Computed values

At the DFT (r2SCAN) level, Rb2TiClBr5 in #107 (remark: doubtful) shows an electron effective mass m* of 2.10 m_e.

According to hybrid DFT (HSE06), Bi2WO6 in C2/m (-3% biaxial strain in the (100) plane, other dimensions held) has a calculated smallest direct gap of 3.050 eV.

At the DFT (r2SCAN) level, Ti2Ir2Co2MgGa in #115 shows a formation enthalpy of -0.63 eV/atom.

According to hybrid DFT (HSE06), Al2B4SbPAs4 in #8 has a formation enthalpy of -0.06 eV/atom.

At the DFT (PBEsol) level, TaRhCoPt in Pmmm shows a θ_D from elastic constants of 429.4 K.

At the DFT (r2SCAN) level, TlNiInF6 in P312 (remark: doubtful: two programs disagree under PBEsol) shows an electron effective mass m* of 2.92 m_e.

According to BEEF-vdW, Co5Cu2Ti7 in #123 (on the lattice of Co5Cu2Al7) has an electronic DOS in a window of about ±0.4 eV centered on the Fermi energy of 1.144 states/eV per atom.

According to hybrid DFT (HSE06), MgCdZn3Se5 in Imm2 has a calculated smallest direct gap of 2.253 eV.

According to hybrid DFT (HSE06), CdHfF6 in #148 (at 6 GPa) has a unit-cell edge length a of 5.000 Å, a unit cell dimension c of 15.11 Å, a density of 6.163 g/cm³, a mean nearest-neighbour (NN) spacing of 2.017 Å and an avg. NN distance at the Hf site (6 neighbors) of 1.992 Å.

At the SevenNet-0 (machine-learned potential) level, CoFe7 in #225 shows a lowest ω_opt(Γ) (< 0 if imaginary) of 49.12 cm^-1.

At the DFT (r2SCAN) level, Zr2FeIr2CoAl2 in #115 (on the lattice of Ti2FeIr2CoAl2) shows a net magnetization of 0.12 μB/atom.

At the PET-OMAD-S (machine-learned potential) level, Bi6S4Se2Te3 in #8 (remark: doubtful: it includes the strain energy of another functional's geometry) shows a formation enthalpy of -0.33 eV/atom.

According to hybrid DFT (HSE06), MgCdCoAs2O8 in #1 (-0.8% biaxial strain in the (001) plane) has a calculated band gap of 3.17 eV.

According to r²SCAN+D3(BJ), CuOF in C2/m has a largest local spin magnetic moment μ_spin of 0.420 μB.

At the PET-OMat-S (machine-learned potential) level, Rh2CoAl3 in #123 shows a lowest ω_opt(Γ) (< 0 if imaginary) of 118.2 cm^-1.

According to DFT (PBEsol), MnZn6Ga6 in C2/m has a formation enthalpy of 0.01 eV/atom.